antifluorite Mg2Ge (Fm-3m), (111) surface, 14.7 Å film by GGA-PBEsol → ionisation energy 3.29 eV
trigonal Cd₂HgSeTe₂ (P3m1, trigonal) by Stillinger-Weber (force field) → Voigt–Reuss–Hill shear modulus 20.31 GPa, aggregate Young's modulus Y (VRH) 53.08 GPa, elastic constant C11 75.09 GPa, elastic constant C12 32.02 GPa, elastic constant C13 29.87 GPa, elastic constant C33 78.26 GPa
rock-salt NbC (Fm-3m) by LDA → density of states within about 0.4 eV of the Fermi energy 0.387 states/eV per atom
tetragonal CsHgF₃ (P4/mmm, tetragonal), at a (001) biaxial strain of -1.2% by GGA-PBEsol → computed largest energy gap near the Fermi level 0.330 eV, computed E_LUMO − E_HOMO 0.330 eV
orthorhombic Pt₂GeSi (Pmc2₁, orthorhombic), (010) surface, 6.0 Å thick film by GGA-PBE → work function 4.63 eV
rhombohedral NaLaOSe (R3m, rhombohedral), neutral vacancy on the selenium sublattice, 28-atom supercell, referenced to the pure elements by SevenNet-0 (machine-learned potential) → defect formation energy 2.76 eV
monoclinic Al₃N₂As (Cm, monoclinic), sulfur substitutional on arsenic, 1-in-5 replacement by GGA-PBE → density of states within about 0.4 eV of the Fermi energy 0.089 states/eV per atom
monoclinic Ba₄Zn₂BiSb₃ (Cm, monoclinic) by GGA-PBE → mean separation ⟨d⟩ between bismuth and its 2 closest neighbors 2.897 Å, mean separation ⟨d⟩ between antimony and its 2 closest neighbors 2.809 Å
hexagonal InGaS₂ (P6₃mc, hexagonal), free-standing 2D crystal, 3-layer by rVV10 → electron band mass 0.20 m0
Rb3Bi, (0001) film, about 12 Å thick, with Cs for the outermost Rb by HSE03 → electron affinity 1.78 eV
NbSnS4 (P-3m1), Br substituting for S (next to 3 Nb), 1 in 16 by LAK (remark: doubtful: it includes the strain energy of another functional's geometry) → substitution energy E_sub -0.90 eV
trigonal Hf₂ZrSe₃Te₃ (P3m1, trigonal), tin substitutional on hafnium (site 2 of 2), 1-in-8 replacement by PBE+D3(BJ) → substitution energy E_sub 2.89 eV